Simulation summary

PBEsol gives the (11-20) surface of hexagonal Gd2O3 (space group No. 164) (film 7.4 angstroms in thickness) a surface formation energy of 1.35 J m-2.

PBEsol predicts that the (100) surface of GaZn2La3 (space group No. 65) (film 10.5 angstroms in thickness) has a surface formation energy of 0.85 J m-2.

TM predicts that the (100) surface of Al4Ga2La (space group No. 65) (film 6.3 angstroms in thickness) (remark: doubtful: it includes the strain energy of another functional's geometry) has a surface formation energy of 1.13 J m-2.

HSE06 predicts that the (10-10) surface of AlV3Nb2 (space group No. 194) (film 4.2 angstroms in thickness) (remark: doubtful: it includes the strain energy of another functional's geometry) has a surface formation energy of 2.63 J m-2.

MACE-MPA-0 (machine-learned potential) predicts that the (10-10) surface of RhCrAs (space group No. 189) (film 22.1 angstroms in thickness) (remark: not the ground state) has a surface formation energy of 1.20 J m-2.

vdW-DF-C09 gives the (010) surface of Zr2TiN (space group Immm) (6.1 Å film) (remark: doubtful: it includes the strain energy of another functional's geometry) a surface formation energy of 2.26 J m-2.

r2SCAN gives the (110) surface of Ga4CoSc5 (space group No. 123) (film 6.8 angstroms in thickness) a surface formation energy of 1.39 J m-2.

MACE-MPA-0 (machine-learned potential) gives the (100) surface of In3CuSr (space group No. 107) (film 9.0 angstroms in thickness) a surface formation energy of 0.60 J m-2.